Computed values

Task: estimate the LC-ωPBE result for a Si dangling bond (backed by three Si, a centre of the Pb family) near the interface of SiO2 on Si(001) (model 2) (1.1 Å into the Si from interface 1, total charge 0, reaction: Si• + H2 → Si-H + H) (remark: one path at one site in one model; the released atom ends up bonded, not free; the same calculation in HSE06 missed its lab check).
Answer: energy of the initial state relative to the neutral dangling bond alone and H2 in the gas 0.19 eV, energy of the transition state relative to the neutral dangling bond alone and H2 in the gas 1.39 eV and reaction energy from separated reactants to separated products 1.04 eV

Task: estimate the HISS result for a •N=Si2 center near the Si3N4 interface with polar GaN surfaces (5.2 Å into the amorphous Si3N4 from interface 1, the Ga face, (0001), of GaN against Si3N4, total charge 0, reaction: N• + H2 → N-H + H) (remark: one path at one site in one model; not checked against measurements).
Answer: energy of the initial state relative to the neutral dangling bond alone and H2 in the gas 0.41 eV, energy of the transition state relative to the neutral dangling bond alone and H2 in the gas 1.16 eV, energy of the final state relative to the neutral dangling bond alone and H2 in the gas 0.20 eV and reaction energy from separated reactants to separated products 0.03 eV